Calculated properties

- LaGeN2F [No. 63], uniaxial strain ∥ [100]: -2.4%: mBJ calculated band gap 2.60 eV
- MgPtCuTl [No. 216]: WC calculated band gap 0.00 eV